First-principles data

copper (Cu) in Fm-3m, cubic, B-N pair (interstitial B and interstitial N), 108-site supercell, B–N distance 1.37 Å, 3 shared host neighbors, B coordinated by 6 Cu and N by 4 Cu by RPBE on rescaled r2SCAN geometries (remark: not checked against measurements; the lone B has another site of nearly the same energy) -> binding energy (positive for attraction) 0.547 eV